DFT results

Formula, Symmetry, System, Theory, Remark, Result, measured
TiNbNi3Al3, R3m, -, PBEsol, -, mass per unit volume 6.135 g/cm3; average nearest-neighbor distance ⟨dNN⟩ 2.464 angstrom; a 4.162 angstrom; c 21.53 angstrom; average nearest-neighbor distance at the 14-coordinate Nb site 2.800 angstrom, -
Pt, Fm-3m, -, r2SCAN, -, mass per unit volume 21.19 g/cm3; average nearest-neighbor distance ⟨dNN⟩ 2.786 angstrom; a 3.940 angstrom; average nearest-neighbor distance at the 12-coordinate Pt site 2.786 angstrom, "density 21.4 g/cm³ (cubic), a = 3.92 Å (cubic)"
VCoSi, F-43m, (001) in-plane biaxial strain of -1%, PBEsol, -, mass per unit volume 6.016 g/cm3; average nearest-neighbor distance ⟨dNN⟩ 2.313 angstrom; smallest first-neighbour distance of silicon 2.313 angstrom; maximum first-shell Si–neighbour separation r_max 2.313 angstrom; strain perpendicular to the (001) plane 0.836 %, -
ZrGeSn2S4Se4, P3m1, -, rev-vdW-DF2, -, mass per unit volume 4.934 g/cm3; average nearest-neighbor distance ⟨dNN⟩ 2.626 angstrom; a 3.703 angstrom; c 23.96 angstrom; average nearest-neighbor distance at the 6-coordinate Ge site 2.522 angstrom, -
Cd6RuPtC2, P4/mmm, -, PBEsol, -, mass per unit volume 9.687 g/cm3; average nearest-neighbor distance ⟨dNN⟩ 2.380 angstrom; a 4.390 angstrom; c 8.848 angstrom; average nearest-neighbor distance at the 2-coordinate Cd site 2.201 angstrom, -
Ba2RuTaO6, P4/mmm, -, PBEsol, -, mass per unit volume 8.232 g/cm3; average nearest-neighbor distance ⟨dNN⟩ 2.148 angstrom; a 4.047 angstrom; c 8.037 angstrom; average nearest-neighbor distance at the 6-coordinate Ru site 2.036 angstrom, -
ZnSiAs2, R3m, -, PBEsol, -, mass per unit volume 4.663 g/cm3; average nearest-neighbor distance ⟨dNN⟩ 2.362 angstrom; a 3.953 angstrom; c 19.21 angstrom; average distance from the As site to the atoms in its nearest-neighbour shell 2.453 angstrom, "ZnSiAs2 (chalcopyrite, I-42d): density 4.69 g/cm³ (pycnometric)"
Y, R-3m, at 6 GPa, PBEsol, -, mass per unit volume 5.396 g/cm3; average nearest-neighbor distance ⟨dNN⟩ 3.357 angstrom; minimum pair distance r_min around Y sites 3.357 angstrom, "Y (hexagonal, P63/mmc) at ambient pressure: density 4.46 g/cm³ (298 K)"
Ni2AlO4, I41/amd, -, PBE, not the ground state, mass per unit volume 5.073 g/cm3; average nearest-neighbor distance ⟨dNN⟩ 1.864 angstrom; a 5.712 angstrom; c 8.362 angstrom; average nearest-neighbor distance at the 6-coordinate Ni site 2.018 angstrom, -
ordered Sn2.5Ge0.5C2, R3m, -, rev-vdW-DF2, -, mass per unit volume 6.436 g/cm3; average nearest-neighbor distance ⟨dNN⟩ 2.242 angstrom; a 3.694 angstrom; c 46.77 angstrom; average distance from the Sn site to the atoms in its nearest-neighbour shell 2.233 angstrom, -
Mg2ScVO6, Cc, -, PBE, -, mass per unit volume 3.343 g/cm3; average nearest-neighbor distance ⟨dNN⟩ 1.900 angstrom; a 11.04 angstrom; b-axis lattice constant 7.955 angstrom; c 5.819 angstrom; β angle of the conventional unit cell 110.8 deg, -
MnSnH3, Cmcm, -, PBE+D3(BJ), -, mass per unit volume 6.549 g/cm3; average nearest-neighbor distance ⟨dNN⟩ 1.748 angstrom; a 2.997 angstrom; b-axis lattice constant 13.60 angstrom; c 4.397 angstrom; average nearest-neighbor distance at the 4-coordinate Mn site 1.617 angstrom, -